Computed values

Task: estimate the r2SCAN+rVV10 result for the reaction O-Ge(OMe)3* + Sb(SiMe3)3 → O-Ge(OMe)2(Sb(SiMe3)2)* + SiMe3(OMe) (ligand swap with a co-reactant; following O-H* + Ge(OMe)4 → O-Ge(OMe)3* + MeOH; the grafted Ge is bonded to one O of the surface) on hydroxylated (101) surface of α-cristobalite SiO₂, 4.9 OH nm⁻², all single silanols (1.63 nm² cell) (remark: not checked against measurements).
Answer: E_ads of the unreacted molecule (negative = bound) -0.75 eV, reaction energy ΔE, separated reactants → separated products -1.42 eV, reaction energy from separated reactants to separated products, best site found -1.59 eV, reaction energy ΔE, separated reactants → adsorbed products (before desorption) -1.79 eV and desorption energy of the gas-phase product 0.37 eV

Task: estimate the HSE06-D3(BJ)//r2SCAN+rVV10 with a CCSD(T) cluster correction result for the etch step (*Ge)GeH2Cl + H(g) → *Ge• + GeH3Cl(g) (H• breaking the last Ge-Ge back bond) on Ge(111) with one H on each top Ge atom (1.25 nm² cell) (remark: not checked against measurements).
Answer: adsorption energy E_ads prior to reaction, with negative values for exothermic adsorption 0.00 eV, overall reaction energy, separated reactants to separated products -0.80 eV, reaction energy before product desorption, relative to the separated reactants -1.15 eV and desorption energy of the volatile product 0.34 eV